## monoclinic hafnia, O–O complex (O_i–O_i), charge +1, spin 1/2, about C1 symmetry, nucleus: O with 1 O at 1.37 Å and 3 Hf at 2.18 to 2.35 Å, 1.37 Å from the atom with the most spin
DFT-HSE06 results
atomic p spin population ρ_p (PAW sphere): 0.106 electrons

## polar orthorhombic (Pca21) Hf0.5Zr0.5O2 with Zn on 9.38% of the cation sites and compensating vacancies on 4.69% of the O sites, stress-free, one quasi-random Zr15Hf14Zn3O61 cell
r²SCAN+rVV10 results
remark: not checked against measurements
average ion-clamped dielectric constant ε_∞: 4.79

## bixbyite indium(III) oxide, vacancy–Zn complex (V_In–Zn_In), charge -1, spin 1/2, on the In site with 6 O at a mean 2.18 Å and the In site with 6 O at a mean 2.19 Å, about C1 symmetry, nucleus: In with 6 O at 2.14 to 2.35 Å, 3.21 Å from the atom with the most spin
PBEsol on HSE06 geometries results
¹¹⁵In nuclear quadrupole coupling constant: 165 MHz
spin density integrated over the atom's Voronoi cell: -0.002 electrons

## a-InGaZnO4 (low density, 5.53 g/cc), Ga atom (bonded to 4 O; 3.24 Å from the defect) at interstitial H (charge +1; as a hydroxyl; nearest metals Zn at 2.6 Å, In at 2.7 Å, In at 2.8 Å, Ga at 3.2 Å and Ga at 3.2 Å)
LAK on r²SCAN geometries results
remark: such values missed their lab check; a learned potential made the glass; includes a lasting rearrangement of the glass
⁷¹Ga quadrupole coupling constant (C_Q): 19.7 MHz

## zinc-blende GeSi [F-43m], Ta substituting for Si (Ta_Si), ordered model, charge +1, Ta relaxed off the site, like an interstitial beside a vacancy, no free-carrier scattering, 1e20 defects/cm³, 300 K, relaxation-time approximation
PBEsol (partly with r²SCAN force constants) + T-matrix and Boltzmann transport results
remark: the same calculation in r2SCAN missed its lab check on dopants that give free carriers; from a small supercell, whose images affect the defect strongly; the real, disordered material conducts heat much less well; the force constants are rough
frequency below which phonons carry 50% of the heat: 0.80 THz
phonon mean free path at 50% cumulative thermal conductivity: 1400 nm

## an isolated pair of neutral C and Ar atoms, lowest electronic state found, relative to the separate atoms
scalar-relativistic CCSD(T) results
remark: not checked against measurements
pair potential V(r) at r = 0.35 Å: 767.5 eV
pair potential V(r) at r = 0.4 Å: 551.2 eV
pair potential V(r) at r = 0.45 Å: 410.3 eV
pair potential V(r) at r = 0.5 Å: 315.6 eV
pair potential V(r) at r = 0.6 Å: 199.4 eV
pair potential V(r) at r = 0.7 Å: 124.0 eV

## LaPd [Cmcm], r2SCAN structure, axes a < c < b
LAK + Boltzmann transport with a constant mean free path results
remark: not checked against measurements
transverse orbital magnetoresistance Δρ/ρ at Bλ = 100 T nm (averaged over three axes): 1.2 %
transverse orbital magnetoresistance Δρ/ρ at Bλ = 1000 T nm (averaged over three axes): 30 %
longitudinal orbital MR ratio [ρ(B) − ρ(0)]/ρ(0) at Bℓ = 100 T nm, three-axis mean: 0.68 %
longitudinal orbital MR ratio [ρ(B) − ρ(0)]/ρ(0) at Bℓ = 1000 T nm, three-axis mean: 18 %

## wurtzite-structure AlN with 25% of its cation sites occupied by Sc, (0001) film at +1% biaxial strain, one quasi-random Al36Sc12N48 cell, single domain
DFT-r2SCAN results
remark: not checked against measurements
elastic constant C11: 320 GPa
elastic constant C12: 137 GPa
elastic constant C13: 125 GPa
elastic constant C33: 226 GPa
elastic constant C44: 113 GPa

## AgCl(NH3) → Ag(NH3) + Cl (gas phase)
ωB97M-V//ωB97X-D3(BJ) results
remark: not checked against measurements
BDE at 0 K: 4.28 eV

## Cu2O [Pn-3m], interstitial H next to interstitial H, in its lowest form at each charge
DFT-r2SCAN results
remark: not checked against measurements
relaxation volume in charge state +1 with the Fermi level at the valence band maximum: 11.1 Å3
trace of the relaxation volume tensor for q = +1, E_F at the CBM: 14.0 Å3

## substitutional Co on Si sites at the (110) twin boundary of MnP-type NiSi, one solute atom per 0.68 nm²
DFT-PBEsol results
remark: not checked against measurements; the fracture surfaces are metastable
effect of solute on work of separation, per solute atom, Rice-Wang (positive = cohesion-enhancing, negative = embrittling), without solute rearrangement to other surface sites: 0.38 eV

## an antiparallel bilayer of SnSe2 sliding from AbC AcB to AbC BaC stacking, under a vertical pressure of 4 GPa, sites lettered from the bottom, anions in capitals
HSE06-D3(BJ) on r²SCAN+rVV10 geometries results
remark: not checked against measurements
electrostatic potential step change (top − bottom, in vacuum): -100.7 mV
switchable 2D sheet polarization (half the size of the change in dipole per area normal to the plane): 0.446 pC/m

## heavily As-doped Si3Ge (P-4m2) with 3.12% substitution on the Ge sublattice (3.8×10²⁰ cm⁻³), ordered alloy, periodic array of neutral dopants, at the undoped r2SCAN lattice, no spin-orbit coupling
LAK on r²SCAN geometries results
remark: the same calculation in HSE06 missed its lab check
m*_e,opt of the undoped host in the RBA at matched carrier density: 0.440 m0
unscreened plasma energy of the undoped host in the rigid-band approximation at the same electron concentration: 1.09 eV

## heavily doped SiGe (F-43m) with 1.56% substitution of Si by Bi ([Bi] = 3.7×10²⁰ cm⁻³), ordered alloy, periodic array of neutral dopants, at the undoped r2SCAN lattice, no spin-orbit coupling
DFT-r2SCAN results
remark: not checked against measurements
Ω_cell × rms electron–dopant matrix element M_kk′ for k and k′ 0.57 Å⁻¹ apart at 0.04 eV from the band edge: 54 eV Å³

## a shorted capacitor of tetragonal (P4mm) BaTiO3 (001) between Pd(001) electrodes, 16 cation planes thick, ending in TiO2 below and BaO above, fcc Pd strained to fit the film, abrupt single-domain model, polarized toward the top interface
spin-polarized r²SCAN+rVV10 on geometries relaxed without spin results
remark: the same calculation in HSE06 missed its lab check
n-type SBH (polarization away from the interface): 0.60 eV
Φ_n (P pointing toward the interface): 0.72 eV
hole SBH at the interface on the tail side of the polarization vector: 1.63 eV
hole barrier height for polarization directed toward the interface: 1.50 eV

## the reaction N2O* → NO* + N* on Rh(111)
harmonic transition-state theory on RPBE//rev-vdW-DF2 results
common logarithm of the rate constant of the back reaction in s⁻¹ per site, at 300 °C and unit coverages: -5.4
log10 of the reactive sticking probability at 300 °C: -8.9

## TiO2 (rutile phase, 16-f.u. supercell, 1 Ti replaced with Ge), stress-free, space group Fmmm, the ideal rutile cell's axes a ≤ b
DFT-PBEsol results
remark: the same calculation in PBEsol on the r2SCAN+rVV10 structure missed its lab check
electronic contribution to the permittivity along a: 7.02
electronic dielectric constant ε_∞ along b: 7.02
optical-frequency dielectric constant for E ∥ c: 8.46

## an intermediate of the gas-phase ligand exchange MoO2I2 + AlCl3 → MoO2ClI + AlCl2I, singlet, with both the old and the new bonds
ωB97X-D3(BJ) results
entropy change from the isolated reactants at 298 K and 1 bar: -161.7 J/(mol K)
Hirshfeld group charge Q of the atoms originating from the first reactant: 0.17 e

## amorphous phase of ZrSiO4, reaction Zr-O + H2O → Zr-OH + H-O of one molecule with one Zr-O bond, at one 2.07 Å bond picked for a low transition state, with the attacked Zr bonded to 5 O, and the leaving O to 3 Zr at angles of 99° and 155° to the bond, with the molecule beside it, before it reacts
r²SCAN+rVV10 results
remark: a learned potential made the glass; other bonds change too
net Bader charge of the zirconium atom under attack: 2.66 e
q_Bader(leaving O): -1.32 e
net atomic charge of the molecule's O from Bader analysis: -1.33 e
Bader charge on the transferred H atom: 0.66 e

## (110) face of molybdenum with a half monolayer of atomic oxygen adsorbed in threefold hollow positions (2×1 periodicity), reaction Hf(NMe2)4 → C8H23HfN4* + H* (by C-H scission, on the surface's metal atoms; Hf(NMe2)4 = tetrakis(dimethylamido)hafnium), 1.12 nm² cell
r²SCAN+rVV10 results
remark: not checked against measurements; other bonds change too
annealed-surface reaction energy, separated reactants to adsorbed products: -2.87 eV

## the reaction CH2CCH2* → CH2C* + CH2* on Si-terminated IrSi(011) (axes b < a < c)
RPBE//rev-vdW-DF2 results
forward activation barrier from the adsorbed reactant: 0.95 eV
transition-state energy referenced to the vapour-phase reactant: 0.02 eV

## clean (0001) facet of Ru, reaction HfCp(NMe2)3 → Hf(C5H5)(NMe2)2* + NMe2* (HfCp(NMe2)3 = (cyclopentadienyl)tris(dimethylamido)hafnium) at a full inhibitor layer of ethanol (bound by EtOH → C2H5O* + ½ H2; 5.7 per nm²), less one molecule per cell,, 1.57 nm² cell, gas at 10 Pa
transition-state theory on r²SCAN+rVV10 results
remark: not checked against measurements; an unconfirmed saddle; the inhibitors move aside, over an unknown barrier; with estimated vibrations
lg(A/s⁻¹) for the forward reaction of the adsorbed reactant, T = 250 °C: 8.4
log10 of the surface reaction rate constant relative to the adsorbed state, k in s⁻¹, T = 250 °C: -3.5

## aqueous oxidation of the Si-Si bond of Si(OSiH3)2(SiH3)-SiH3 (a cluster model of silicon under its native oxide) by HO2⁻, 3 further explicit waters, etchant at 1 mol/L, multistep oxidation
LC-ωPBE-D3(BJ)/SMD//B3LYP-D4 results
remark: this method missed its lab check; the change with temperature is unreliable; rough, as its top isn't a saddle
log10 of the reaction rate per bond in 1/s from the Eyring equation at 80 °C with 1 M etchant: 6.1

## CH2NCHC(CH2)O* dissociation to CH2C(O)CHNCH* + H* at the (111) surface of copper
RPBE//rev-vdW-DF2 results
forward activation barrier from the adsorbed reactant: 1.32 eV